MoSi2-type Ti2Pd (space group No. 139), (101)-oriented surface, slab thickness = 8.8 Å; DFT-HSE06; density of states N(E) averaged over approximately EF ± 0.2 eV 0.662 states/eV per atom
IrPd8 (space group I4/mmm), (001) surface, 3.9 Å film; DFT-r2SCAN; density of states N(E) averaged over approximately EF ± 0.2 eV 1.474 states/eV per atom
TiRuRhIn (space group No. 216), (110)-oriented surface, slab thickness = 4.4 Å; HISS; density of states N(E) averaged over approximately EF ± 0.2 eV 0.309 states/eV per atom
HfNiAuAl (space group No. 164); HISS; density of states N(E) averaged over approximately EF ± 0.2 eV 0.340 states/eV per atom
NbPtSi (space group Pnma), (010) surface, 7.6 Å film; r2SCAN+SOC; density of states N(E) averaged over approximately EF ± 0.2 eV 0.797 states/eV per atom
UFe4Sn2 (space group No. 136), (100)-oriented surface, slab thickness = 3.5 Å; DFT-PBEsol; density of states N(E) averaged over approximately EF ± 0.2 eV 1.142 states/eV per atom; spin polarization ratio near the Fermi energy -0.49 %; maximum atom-resolved spin moment 2.546 Bohr magnetons
V4AuSiC2 (space group P-6m2), (11-20) surface, 7.3 Å film; rMS-RPBEl; density of states N(E) averaged over approximately EF ± 0.2 eV 0.781 states/eV per atom
Ru2Si, slab cut parallel to the (010) plane, thickness of about 8 Å, with substitution of the outermost Ru by W; HSE12; density of states N(E) averaged over approximately EF ± 0.2 eV 0.461 states/eV per atom
Ti4MoBi (space group C2/m), (100) surface, 14.3 Å film; DFT-r2SCAN; density of states N(E) averaged over approximately EF ± 0.2 eV 0.976 states/eV per atom
MnCr2TaO8 (space group Cmmm), (010) surface, 9.6 Å film; r2SCAN+rVV10 (remark: not the ground state); density of states N(E) averaged over approximately EF ± 0.2 eV 0.316 states/eV per atom; spin polarization ratio near the Fermi energy 100 %; maximum atom-resolved spin moment 2.877 Bohr magnetons
LaScNi2Sn2 (space group No. 164), (10-10)-oriented surface, slab thickness = 15.3 Å; DFT-HSE06; density of states N(E) averaged over approximately EF ± 0.2 eV 0.426 states/eV per atom
Nb3MoRu2, slab cut parallel to the (010) plane, approx. thickness: 13 Å, orientation: {110} (parent cubic basis), substitution: Rh for outermost Ru; DFT-PBEsol; density of states N(E) averaged over approximately EF ± 0.2 eV 0.730 states/eV per atom
LaAu2Ag2 (space group I4/mmm); r2SCAN+SOC; density of states N(E) averaged over approximately EF ± 0.2 eV 0.403 states/eV per atom
Mg2Tl (space group No. 189), (10-10)-oriented surface, slab thickness = 21.1 Å; rVV10+SOC; density of states N(E) averaged over approximately EF ± 0.2 eV 0.392 states/eV per atom
SrAu2Cu (space group No. 166), (11-20)-oriented surface, slab thickness = 11.1 Å; DFT-r2SCAN; density of states N(E) averaged over approximately EF ± 0.2 eV 0.284 states/eV per atom
theta-CuGa2, (001)-oriented surface, slab thickness = 17.3 Å; DFT-HSE06; density of states N(E) averaged over approximately EF ± 0.2 eV 0.314 states/eV per atom